crystal, space group, functional, theoretical band gap [eV]
Rb3CoO3I, P63/m, r²SCAN+U+rVV10, 1.63
CoMoCl5, P-1, r²SCAN+rVV10, 1.40